DFT results

With DFT (PBEsol), we obtain for B2 LaIn a calculated energy gap of 0.0 eV.
Calculations on zinc gallium sulfide (ZnGa2S4) (P-42m) with DD-RSH-CAM with spin-orbit coupling yield a calculated energy gap of 3.8 eV.